Computed values

When Vac$_{N}$ in δ-TiN is calculated with PBEsol (remark: not checked against measurements), the isotropic elastic dipole (positive for lattice expansion) is -0.6 eV.

When Pt on In's site in bixbyite In2O3 (space group Ia-3) (in its lowest form at each charge) is calculated with r²SCAN (remark: not checked against measurements), the one third of the trace of the isotropic elastic dipole tensor, Tr(P)/3, in the +1 charge state with the Fermi energy at the valence-band edge (positive if the defect expands the lattice) is -5.3 eV.

We ran HSE06 on Co on Mg's site in MgO (space group Fm-3m) (in its lowest form at each charge) (remark: the spin is unsure; not checked against measurements) and found that its one third of the trace of the isotropic elastic dipole tensor, Tr(P)/3, in the +1 charge state with the Fermi energy at the valence-band edge (positive if the defect expands the lattice) is -3.9 eV.

When Pt$_{Ti}$ in cubic TiC is calculated with PBEsol (remark: not checked against measurements), the isotropic elastic dipole (positive for lattice expansion) is 1.9 eV.

We ran HSE06 on Al$_{i}$ in Si-I (most favourable atomic arrangement for each defect charge) and found that its one third of the trace of the isotropic elastic dipole tensor, Tr(P)/3, in the +2 charge state with the Fermi energy at the valence-band edge (positive if the defect expands the lattice) is 7.6 eV.

When Ge$_{Co}$ in fluorite-type CoSi$_{2}$ (space group Fm-3m, No. 225) is calculated with PBEsol (remark: not checked against measurements), the isotropic elastic dipole (positive for lattice expansion) is 13.0 eV.

We ran DD-r²SCAN on C$_{As}$ in zinc-blende GaAs (most favourable atomic arrangement for each defect charge) and found that its one third of the trace of the isotropic elastic dipole tensor, Tr(P)/3, in the -1 charge state with the Fermi energy at the valence-band edge (positive if the defect expands the lattice) is -12.7 eV.

When Mo$_{Si}$ in 3C-SiC (most favourable atomic arrangement for each defect charge) is calculated with r²SCAN (remark: not checked against measurements), the one third of the trace of the isotropic elastic dipole tensor, Tr(P)/3, in the +2 charge state with the Fermi energy at the valence-band edge (positive if the defect expands the lattice) is 7.6 eV.

When Hf$_{W}$ in W (space group Im-3m, No. 229) is calculated with RPBE (remark: the same calculation in PBEsol missed its lab check), the isotropic elastic dipole (positive for lattice expansion) is 7.1 eV.

We ran r²SCAN on Ge on Al's site in zinc-blende AlAs (space group F-43m) (in its lowest form at each charge) (remark: not checked against measurements) and found that its isotropic elastic dipole in charge state 0 (positive for lattice expansion) is 2.4 eV.

When Y$_{Al}$ in B2 NiAl (space group Pm-3m, No. 221) is calculated with RPBE (remark: not checked against measurements), the isotropic elastic dipole (positive for lattice expansion) is 14.5 eV.

When Pd$_{Ni}$ in fluorite-type NiSi$_{2}$ is calculated with RPBE (remark: not checked against measurements), the isotropic elastic dipole (positive for lattice expansion) is 7.7 eV.

When Y$_{Au}$ in face-centered cubic Au is calculated with RPBE (remark: the same calculation in PBEsol missed its lab check), the isotropic elastic dipole (positive for lattice expansion) is 6.7 eV.

When Ag$_{Si}$ in zinc-blende SiGe (ordered alloy, lowest-energy configuration for each charge state) is calculated with r²SCAN (remark: the spin is unsure; not checked against measurements), the isotropic elastic dipole in charge state 0 (positive for lattice expansion) is 3.7 eV.

When interstitial Na in zinc-blende InP (space group F-43m) (in the lowest form on its migration path) is calculated with PBEsol (remark: the same calculation in r2SCAN missed its lab check), the one third of the trace of the isotropic elastic dipole tensor, Tr(P)/3, in the +1 charge state with the Fermi energy at the valence-band edge (positive if the defect expands the lattice) is 7.1 eV.

When interstitial H in Ag (space group Fm-3m) (in the lowest form on its migration path) is calculated with PBEsol (remark: a rival form or path lies close; this method missed its lab check), the isotropic elastic dipole (positive for lattice expansion) is 2.1 eV.